Simulation summary

| crystal | system | functional | remark | energy of the heaped or upright form less the flat-lying form [eV] |
|---|---|---|---|---|
| 2-atom ruthenium cluster on the (111) surface of iridium | no reaction with the surface | r2SCAN+rVV10 | this method missed its lab check | 2.60 |